We ran optB88-vdW//rev-vdW-DF2 on MoOBr3 adsorbed on Si-terminated Mo5Si3(110) (remark: the same calculation in rev-vdW-DF2 missed its lab check) and found that its adsorption energy, with more negative values meaning stronger binding is -3.55 eV and its formation energy relative to Mo(s), HBr(g), H₂O(g) and H₂(g) is -4.57 eV.
When the aqueous cleavage of the Mo-O bond of MoO2(OH)-OMoO2OH (a cluster model of MoO3) by H3PO4 (4 further explicit waters, etchant at 1 mol/L, an alternative to the lowest path found, a path on which the metal first binds the new group) is calculated with LC-ωPBE-D3(BJ)/SMD//B3LYP-D4 (remark: this method missed its lab check; the metal has fewer neighbors than in many solids, so may react far more easily than its film; the metal may hold too few waters; ωB97M-V's barriers on metals are below measured ones; forms with a further bridge, which can be much lower, were left out), the Gibbs free energy of activation ΔG‡ at 25 °C for the greatest climb from the reactants or any previously reached minimum is 44.6 kJ/mol.
When the recoil ejection of O from the surface of rearranged form of fluorinated wurtzite ZnO(10-10), with F (velocity given to the O atom at 25° from the outward normal, random unshadowed azimuth, O-Zn bonds to the surface: 3, 1.73 Å beneath the highest atom, 1.34 nm² cell, T = 0 K) is calculated with r2SCAN, the mean d_O-Zn to the surface prior to the kick is 1.89 Å, the pre-recoil Bader charge Q_B of the O that receives the kick is -1.20 e and the pre-recoil average Bader net charge of the zinc atoms bonded to it is 1.35 e.
We ran rev-vdW-DF2 on cleavage of Si₃H₈* into SiH₃SiH₂SiH₂* + H* on a Mo₃Si(110) slab terminated by Si and pre-covered by 3.7 PF₃ per nm² (slab area 1.35 × 10⁻¹⁴ cm² per cell) (remark: the layer rearranges into a higher form than its reference, and a lower one may exist) and found that its stretched Si-H bond length in the TS geometry (bond breaking) is 2.25 Å, its TS imaginary mode frequency with a frozen slab (absolute value) is 508 cm^-1, its net atomic Bader charges summed over the adsorbate in the transition state is -0.33 e and its ZPE correction to the forward barrier is -0.06 eV.
When the etch step (*Ge)(*GeH)2GeF + HF(g) + NH3(g) → (*GeH)2GeF2 + *GeH + NH3(g) (HF breaking the Ge-Ge back bond, with NH3 as the proton's relay) on Ge(110) surface with each topmost Ge atom bonded to one H atom (simulation box with 1.36 nm² in-plane area) is calculated with HSE06-D3(BJ)//r2SCAN+rVV10 (remark: its k-points omit Γ, so the gap may be too wide), the calculated HOMO–LUMO gap of the thin slab before the step, including surface states is 2.48 eV, the vacuum-aligned HOMO level of the starting slab is -5.36 eV, the E_LUMO (slab, before reaction, vs. vacuum) is -2.88 eV, the calculated gap between the highest occupied and lowest unoccupied levels of the thin slab, surface states included, after the step and loss of any gaseous product is 2.49 eV, the highest occupied eigenvalue of the reacted slab, referenced to the vacuum level, with no gas-phase products present is -5.75 eV and the lowest unoccupied eigenvalue of the reacted slab, referenced to the vacuum level, with no gas-phase products present is -3.26 eV.
When Nb-site Os in niobium nitride (space group P6̄m2) is calculated with optB86b-vdW on r2SCAN geometries (remark: not checked against measurements), the defect formation energy of dissolved Os, chemical potentials fixed by bulk Os and bulk Nb is 4.52 eV.
When a Zn atom (bonded to 4 O at 1.96 to 2.04 Å) in amorphous 1:3:6 indium-gallium-zinc oxide (defect-free, melt-quenched sample 6) is calculated with LAK on r2SCAN geometries (remark: such values missed their lab check; a learned potential made the glass), the nuclear quadrupole coupling constant C_Q of ⁶⁷Zn is 20.4 MHz.
We ran harmonic transition-state theory on r2SCAN+rVV10//rev-vdW-DF2 on cleavage of Si₂H₆* into SiH₃SiH₂* + H* on a TaSi₂(101̄2) slab terminated by Si and pre-covered by 7.9 CH₃O per nm² (slab area 1.53 × 10⁻¹⁴ cm² per cell) (remark: the same calculation in rev-vdW-DF2 missed its lab check on clean surfaces' barriers; the layer has a lower arrangement that the search missed; the surface itself rearranges; counts from the reactant's rearranged layer; the top may be too high, as its layer is in a higher form than the reactant's; the search may have missed a lower arrangement of the layer; may include a further rebuilding of the surface; the barrier may be far too high, as the top wasn't joined to the reactant; any barrier to entering the layer is left out; no saddle, as the path falls straight to the products) and found that its log10 of the reactive sticking probability at 300 °C, assuming no blocking by the layer is -7.2.
When the P-4m2 phase of InAlP₂ in which cadmium substitutes for 12.5% of the aluminum atoms (1.4×10²¹ dopants per cm³) (ordered alloy, periodically repeated neutral dopants, lattice constants fixed at the undoped r2SCAN values, no SOC) is calculated with HSE06 on r2SCAN geometries (remark: not checked against measurements), the energy of the electron valley a fraction 0.21 from Γ toward Z, referenced to the CBM, undoped host is 0.135 eV, the shift on doping of the conduction valley located 0.21 of the way from Γ to Z relative to the conduction band minimum is -0.029 eV, the height of the R conduction valley above the conduction band minimum, undoped host is 0.323 eV and the doping-induced change in the separation of the R conduction valley from the CB minimum is -0.051 eV.
We ran r2SCAN on HSE06 geometries on a substitutional Ga dopant neighboring a substitutional Pt dopant in silicon-I (charge 0, spin 1/2, about Cs symmetry, nucleus: Si with 4 Si at 2.35 to 2.36 Å, 3.95 Å from the atom with the most spin, mean of 2 alike) and found that its integrated spin magnetization in the atom's Voronoi volume is 0.037 electrons.
When an O atom (bonded to 2 Ga and 1 Zn; 3.16 Å from the defect) at an O vacancy holding two H (charge +2; as one H on metal and a hydroxyl; the missing O was bonded to 2 Ga and 1 Zn; nearest metals Ga at 1.9 Å, Ga at 1.9 Å, Ga at 3.5 Å, Zn at 3.8 Å and Ga at 3.8 Å) in amorphous gallium zinc oxide with an atomic Ga:Zn ratio of 1:1 is calculated with LAK on r2SCAN geometries (remark: such values missed their lab check; a learned potential made the glass; includes a lasting rearrangement of the glass), the ¹⁷O quadrupolar coupling constant C_Q is 6.05 MHz.
We ran ωB97M-V//ωB97X-D3(BJ) on gaseous NiH(iPr-amd) (name: (N,N'-diisopropylacetamidinato)hydridonickel) (remark: a ground state's spin is unsure; spin-contaminated) and found that its ΔE for cation relaxation from the neutral equilibrium structure is -0.31 eV.